Calculated properties

Calculations on Hf$_{5}$Pd in P2/m with PBEsol+DMFT yield a maximum dynamically screened moment of a d shell in the paramagnetic state of 0.027 Bohr magnetons, a highest instantaneous on-site magnetic moment of the d electrons of 0.830 Bohr magnetons and a mass enhancement m*/m of 1.004.
With PBEsol+DMFT, we obtain for the (101) surface of BaMn2Bi2 in I4/mmm (8.6 Å film) (remark: not the ground state) a maximum dynamically screened moment of a d shell in the paramagnetic state of 3.785 Bohr magnetons and a highest instantaneous on-site magnetic moment of the d electrons of 3.874 Bohr magnetons.
With PBEsol+DMFT, we obtain for a neutral Hf-on-Ga antisite in HfCo2Ga in Fm-3m (32-atom cell) a maximum dynamically screened moment of a d shell in the paramagnetic state of 0.384 Bohr magnetons and a highest instantaneous on-site magnetic moment of the d electrons of 1.435 Bohr magnetons.
Calculations on hydrogen substituting for oxygen (site 3 of 4) in Ag$_{2}$CuAsO$_{4}$ in P1 (on 1 of 16 sublattice sites) with PBEsol+DMFT yield a maximum dynamically screened moment of a d shell in the paramagnetic state of 0.940 Bohr magnetons and a highest instantaneous on-site magnetic moment of the d electrons of 0.988 Bohr magnetons.
Calculations on the FeRh$_{4}$ (101) surface in I4/mmm (film thickness 7.9 Å) with PBEsol+DMFT (remark: not the ground state) yield a maximum dynamically screened moment of a d shell in the paramagnetic state of 2.769 Bohr magnetons and a highest instantaneous on-site magnetic moment of the d electrons of 2.964 Bohr magnetons.
With PBEsol+DMFT, we obtain for silicon substituting for tin in hexagonal Mn$_{3}$Sn in P6$_{3}$/mmc (on 1 of 6 sublattice sites) a maximum dynamically screened moment of a d shell in the paramagnetic state of 3.426 Bohr magnetons and a highest instantaneous on-site magnetic moment of the d electrons of 3.599 Bohr magnetons.
With PBEsol+DMFT, we obtain for CaCo2P2 in P4/nmm a maximum dynamically screened moment of a d shell in the paramagnetic state of 0.246 Bohr magnetons, a highest instantaneous on-site magnetic moment of the d electrons of 1.418 Bohr magnetons and a mass enhancement m*/m of 1.319.
With PBEsol+DMFT, we obtain for LaTiPO in P4/nmm a maximum dynamically screened moment of a d shell in the paramagnetic state of 0.219 Bohr magnetons and a highest instantaneous on-site magnetic moment of the d electrons of 1.617 Bohr magnetons.
Calculations on Nb$_{4}$V$_{2}$CN$_{5}$ in P3m1 with PBEsol+DMFT yield a maximum dynamically screened moment of a d shell in the paramagnetic state of 0.183 Bohr magnetons and a highest instantaneous on-site magnetic moment of the d electrons of 1.716 Bohr magnetons.
Calculations on the Ti$_{4}$CoBi$_{2}$ (101) surface in I4/mcm (film thickness 4.4 Å) with PBEsol+DMFT yield a maximum dynamically screened moment of a d shell in the paramagnetic state of 0.460 Bohr magnetons and a highest instantaneous on-site magnetic moment of the d electrons of 1.709 Bohr magnetons.
Calculations on CoAlGe in P4/nmm with PBEsol+DMFT yield a maximum dynamically screened moment of a d shell in the paramagnetic state of 0.116 Bohr magnetons, a highest instantaneous on-site magnetic moment of the d electrons of 1.316 Bohr magnetons and a mass enhancement m*/m of 1.220.
Calculations on a (001) film of YMnGe (about 14 Å thick (on the ordered crystal's own axes), with Ga for the outermost Y) with PBEsol+DMFT yield a maximum dynamically screened moment of a d shell in the paramagnetic state of 2.528 Bohr magnetons and a highest instantaneous on-site magnetic moment of the d electrons of 2.978 Bohr magnetons.
With PBEsol+DMFT, we obtain for TaTiCu3Ga in Amm2 a maximum dynamically screened moment of a d shell in the paramagnetic state of 0.357 Bohr magnetons, a highest instantaneous on-site magnetic moment of the d electrons of 1.668 Bohr magnetons and a mass enhancement m*/m of 1.140.
With PBEsol+DMFT, we obtain for the (100) surface of Pt4Ni5 in I4/mmm (3.9 Å film) a maximum dynamically screened moment of a d shell in the paramagnetic state of 0.746 Bohr magnetons, a highest instantaneous on-site magnetic moment of the d electrons of 1.054 Bohr magnetons and a mass enhancement m*/m of 2.976.
Calculations on a neutral missing nickel atom (site 2 of 2) in ScNi$_{2}$AsO$_{6}$ in R3 (supercell size: 40 atoms) with PBEsol+DMFT yield a maximum dynamically screened moment of a d shell in the paramagnetic state of 1.840 Bohr magnetons and a highest instantaneous on-site magnetic moment of the d electrons of 1.895 Bohr magnetons.
Calculations on vanadium substituting for gallium (site 2 of 2) in γ-GaSe (x_V = 12.5%) with PBEsol+DMFT yield a maximum dynamically screened moment of a d shell in the paramagnetic state of 2.214 Bohr magnetons and a highest instantaneous on-site magnetic moment of the d electrons of 2.527 Bohr magnetons.
Calculations on a film with its surfaces parallel to the (11-20) planes of LiCrSe$_{2}$ (around 7 Å thick, {110} surface in the parent cubic setting, substitutional Cu on the outermost Li sites) with PBEsol+DMFT yield a maximum dynamically screened moment of a d shell in the paramagnetic state of 3.325 Bohr magnetons and a highest instantaneous on-site magnetic moment of the d electrons of 3.526 Bohr magnetons.
With PBEsol+DMFT, we obtain for neutral interstitial hydrogen in CaNbSi$_{2}$O$_{7}$ in C2 (supercell size: 33 atoms) a maximum dynamically screened moment of a d shell in the paramagnetic state of 0.926 Bohr magnetons and a highest instantaneous on-site magnetic moment of the d electrons of 1.500 Bohr magnetons.
With PBEsol+DMFT, we obtain for iridium substituting for iron in epsilon-FeSi (on 1 of 16 sublattice sites) a maximum dynamically screened moment of a d shell in the paramagnetic state of 0.520 Bohr magnetons and a highest instantaneous on-site magnetic moment of the d electrons of 1.706 Bohr magnetons.
With PBEsol+DMFT, we obtain for Ca$_{2}$MnPd$_{9}$ in P4/mmm a maximum dynamically screened moment of a d shell in the paramagnetic state of 4.128 Bohr magnetons and a highest instantaneous on-site magnetic moment of the d electrons of 4.200 Bohr magnetons.
With PBEsol+DMFT, we obtain for FeCoNi$_{2}$ in P4/mmm a maximum dynamically screened moment of a d shell in the paramagnetic state of 2.301 Bohr magnetons and a highest instantaneous on-site magnetic moment of the d electrons of 2.614 Bohr magnetons.
With PBEsol+DMFT, we obtain for 1T-NbS$_{2}$ a maximum dynamically screened moment of a d shell in the paramagnetic state of 0.182 Bohr magnetons, a highest instantaneous on-site magnetic moment of the d electrons of 1.683 Bohr magnetons and a mass enhancement m*/m of 1.129.
Calculations on L12-ordered Fe$_{3}$Pt with PBEsol+DMFT yield a maximum dynamically screened moment of a d shell in the paramagnetic state of 2.273 Bohr magnetons and a highest instantaneous on-site magnetic moment of the d electrons of 2.642 Bohr magnetons.
With PBEsol+DMFT, we obtain for CoB in Cmcm a maximum dynamically screened moment of a d shell in the paramagnetic state of 0.098 Bohr magnetons, a highest instantaneous on-site magnetic moment of the d electrons of 1.411 Bohr magnetons and a mass enhancement m*/m of 1.312.
With PBEsol+DMFT, we obtain for Mg$_{2}$CrCo$_{3}$S$_{8}$ in R-3m (remark: not the ground state) a maximum dynamically screened moment of a d shell in the paramagnetic state of 3.085 Bohr magnetons and a highest instantaneous on-site magnetic moment of the d electrons of 3.305 Bohr magnetons.
Calculations on the delta-Cr (111) surface (film thickness 5.5 Å) with PBEsol+DMFT yield a maximum dynamically screened moment of a d shell in the paramagnetic state of 0.783 Bohr magnetons, a highest instantaneous on-site magnetic moment of the d electrons of 2.301 Bohr magnetons and a mass enhancement m*/m of 1.559.
With PBEsol+DMFT, we obtain for Ti4TaV3C4 in R3m a maximum dynamically screened moment of a d shell in the paramagnetic state of 0.206 Bohr magnetons and a highest instantaneous on-site magnetic moment of the d electrons of 1.805 Bohr magnetons.
Calculations on neutral interstitial hydrogen in V$_{2}$ReMoS$_{8}$ in Pmm2 (supercell size: 24 atoms) with PBEsol+DMFT yield a maximum dynamically screened moment of a d shell in the paramagnetic state of 0.203 Bohr magnetons and a highest instantaneous on-site magnetic moment of the d electrons of 1.790 Bohr magnetons.
Calculations on neutral antisite silicon on the cobalt sublattice in Co$_{4}$NiSi$_{5}$ in P4/m (supercell size: 30 atoms) with PBEsol+DMFT yield a maximum dynamically screened moment of a d shell in the paramagnetic state of 0.132 Bohr magnetons and a highest instantaneous on-site magnetic moment of the d electrons of 1.308 Bohr magnetons.
Calculations on neutral antisite yttrium on the platinum sublattice (next to 8 Pt and 4 Y) in YCrPt$_{6}$ in P4/mmm (supercell size: 32 atoms) with PBEsol+DMFT yield a maximum dynamically screened moment of a d shell in the paramagnetic state of 3.845 Bohr magnetons and a highest instantaneous on-site magnetic moment of the d electrons of 4.021 Bohr magnetons.
Calculations on manganese substituting for copper in Cu$_{3}$AsS$_{4}$ in P-43m (on 1 of 12 sublattice sites) with PBEsol+DMFT yield a maximum dynamically screened moment of a d shell in the paramagnetic state of 4.310 Bohr magnetons and a highest instantaneous on-site magnetic moment of the d electrons of 4.371 Bohr magnetons.
With PBEsol+DMFT, we obtain for arsenic substituting for copper in LaCuO$_{3}$ in R-3c (x_As = 12.5%) a maximum dynamically screened moment of a d shell in the paramagnetic state of 0.373 Bohr magnetons and a highest instantaneous on-site magnetic moment of the d electrons of 0.963 Bohr magnetons.